Compound & Space group & Case & Functional & Remark & Result \\
\hline
molybdenum(IV) selenide & Pa$\bar{3}$ & - & PBEsol & - & density of states within about 0.4 eV of the Fermi level 0.620 states/eV per atom; spin polarisation near the Fermi level -12.37 %; shear modulus (Hill average) 49.53 GPa; Young's modulus (Hill average) 128.9 GPa; elastic constant C11 204.6 GPa; elastic constant C12 59.98 GPa \\
Cu$_{2}$HfSSe$_{2}$ & C2/m & +2.4% uniaxial strain parallel to [010] & HSE06 & - & lattice constant a 18.72 Å; lattice constant b 3.911 Å; lattice constant c 6.773 Å; density 6.666 g/cm³; mean distance to the nearest neighbour 2.409 Å; shortest distance from Se to its first shell of neighbours 2.410 Å \\
Cu$_{3}$Ag$_{3}$In$_{2}$ & R$\bar{3}$m & (10$\bar{1}$0) biaxial strain, ε = -3% & PBEsol & doubtful & energy relative to the unstrained cell 13.38 meV/atom \\
In$_{6}$AlAs$_{6}$P & R3m & (0001) biaxial strain, ε = -2% & HSE06 & - & lattice constant a 4.164 Å; lattice constant c 73.71 Å; density 5.383 g/cm³; mean distance to the nearest neighbour 2.550 Å; shortest distance from As to its first shell of neighbours 2.517 Å; longest distance from As to its first shell of neighbours 2.644 Å \\
In$_{3}$Ga$_{2}$N$_{5}$ & I$\bar{4}$m2 & - & SevenNet-l3i5 (machine-learned potential) & - & volume 14.3 Å³ per atom \\
Sr$_{3}$CdO$_{4}$ & Pm$\bar{3}$m & - & GW (G0W0@r²SCAN) & - & calculated smallest direct gap 2.186 eV \\
C2N2S & Pbca & - & r²SCAN+D3(BJ)-ATM & - & calculated band gap 3.98 eV \\
MgZrPdAg & F$\bar{4}$3m & keeping the MgZrPdZn lattice & r²SCAN & - & bulk modulus 143 GPa \\
YbNi$_{2}$As$_{2}$ & I4/mmm & (100) biaxial strain, ε = +2% & PBEsol & doubtful: the average over energy may be far from the value at the Fermi level itself, and can even change the other way & density of states within about 0.2 eV of the Fermi level 0.992 states/eV per atom \\
Sn$_{3}$Ge$_{3}$S$_{2}$Te$_{4}$ & Pm & - & HSE06 & - & calculated band gap 0.29 eV \\
C$_{14}$H$_{16}$Cl$_{2}$N$_{2}$O$_{6}$ & P$\bar{1}$ & pressure: 4 GPa & r²SCAN+D3(BJ) & - & hole mass (harmonic mean over directions) 3.305 m_e \\
Ta$_{2}$MnS$_{2}$Se$_{4}$ & P3m1 & - & r²SCAN+rVV10 & - & formation energy -0.81 eV per atom \\
C$_{3}$H$_{9}$In & P4$_{2}$/n & pressure: 3 GPa & rVV10 & doubtful & mean electron effective mass 1.00 electron masses \\
Ta$_{3}$WB$_{3}$ & R3m & keeping the Ta$_{3}$WC$_{3}$ lattice & TASK & - & calculated band gap 0.00 eV \\
Mo$_{2}$Sn$_{3}$S$_{6}$Se$_{4}$ & P3m1 & - & rev-vdW-DF2 & - & calculated band gap 0.00 eV \\
PtAl$_{5}$ & P$\bar{3}$m1 & keeping the NiAl$_{5}$ lattice & rev-vdW-DF2 & - & density of states within about 0.2 eV of the Fermi level 0.362 states/eV per atom \\